Computed values

* TiV2O7 (Pa-3): r2SCAN+U compression modulus 68 GPa
* Ni2Ge3O8 (Cmce): r2SCAN+U V/N 10.3 Å^3/atom